Q: What does DFT (PBE) give for GaSc4Al2N7 (I4mm) (+2.25% biaxial strain in the (110) plane)?
A: The harmonic average of the effective mass of holes over crystal directions is 0.365 mₑ, the elastic strain energy is 12.17 meV/atom and the average in-plane stress (tensile positive) is 7.931 GPa.

Q: What does HSE06@PBE give for NaHZnSiO4 (P212121) (+2.25% biaxial strain in the (100) plane)?
A: The theoretical band gap is 5.3 eV.

Q: What does r2SCAN meta-GGA give for Ti3Nb2VN6 (Amm2)?
A: The lattice parameter a is 5.280 Å, the length of lattice vector b is 2.923 Å, the lattice constant c is 15.17 Å, the crystal density is 6.586 g/cm^3, the avg. NN distance rNN is 2.122 Å and the shortest bond length from V to its first coordination sphere is 2.096 Å.

Q: What does MACE-MPA-0 (machine-learned potential) give for ScNiP (F-43m)?
A: The lowest Γ-point phonon frequency excluding acoustic modes (imaginary reported as negative) is 257.2 cm-1.